Simulation summary

Zn₄AuBa₅ (space group P4/mmm, #123), -0.75% axial strain in the [100] direction by PET-MAD-S 1.6 (machine-learned potential) → average volume per atom 33.1 Å^3/atom
C₄H₅BrClN₃ (space group P-1, #2), at p = 1 GPa by r2SCAN+D3(BJ) → lowest Γ-point phonon frequency excluding acoustic modes (imaginary reported as negative) 55.12 1/cm